Simulation summary

bare Ru(0001), reaction Hf(NMe2)4 → C8H23HfN4* + H* (by C-H scission; Hf(NMe2)4 = tetrakis(dimethylamido)hafnium) at a full inhibitor layer of CF3COOH (bound by CF3COOH → C2O2F3* + ½ H2; 6.3 per nm²), less one molecule per cell,, 1.57 nm² cell by r2SCAN+rVV10 → net Bader charge of the reacting Ru atom at the TS 0.04 e, net Bader charge of the reacting C atom at the TS 0.56 e, net Bader charge of the reacting H atom at the TS -0.15 e